tetragonal intermetallic IrNi₅Zn₄ (space group P4/mmm) by vdW-DF2 => computed Eg 0.00 eV
Na2CrF4 (space group P21/c), (010) surface, 4.7 Å film by HSE06 hybrid DFT => computed Eg 3.50 eV
orthorhombic ordered ZnSe₀.₁₂₅Te₀.₈₇₅ (space group Pmm2) by HSE06 hybrid DFT => computed Eg 1.94 eV
MgCd2STe2 (space group P3m1), In substituting for Cd (next to 3 S and 1 Te), 1 in 8 by r²SCAN+D3(BJ) => substitutional energy 0.75 eV
Cd2Zn5S6Te (space group R3m), neutral S vacancy (site 5 of 6), 42-atom cell, from the pure elements by DFT (PBEsol) => formation energy 3.33 eV
tetragonal intermetallic TiAg₄ (space group I4/m), (100)-oriented surface, film thickness 12.8 Å by HSE06 hybrid DFT => computed Eg 0.00 eV
monoclinic ordered Cd₀.₂Zn₀.₈S₀.₄Te₀.₆ (space group Cm), (010)-oriented surface, film thickness 8.3 Å by r²SCAN+D3(BJ)-ATM => ionization potential (IP) 5.78 eV
trigonal CHfTeZr (space group P3̄m1), (112̄0)-oriented surface, film thickness 7.0 Å by HSE06 hybrid DFT => N(E) within ~0.2 eV of EF 0.430 states/eV per atom
tetragonal intermetallic TiZnBi (space group I4/mmm), (001)-oriented surface, film thickness 13.7 Å by r2SCAN meta-GGA => workfunction 4.15 eV
trigonal BiGeNaTe₃ (space group P3m1), (112̄0)-oriented surface, film thickness 4.3 Å by r2SCAN meta-GGA => γ_surf 0.19 J/m2
triclinic Ag₂AsO₆V (space group P1̄), Cd(Ag) (3-fold site), substitution level 1/8 by DFT-LDA => total magnetic moment per cell 1 Bohr magnetons, maximum local spin moment 0.262 Bohr magnetons
tetragonal ordered Cd₀.₅Zn₀.₅I₂ (space group P4̄m2), Cu(Zn), substitution level 1/4 by HSE06+D3(BJ) => computed max. energy gap near EF 2.881 eV, computed occupied-unoccupied gap 0.000 eV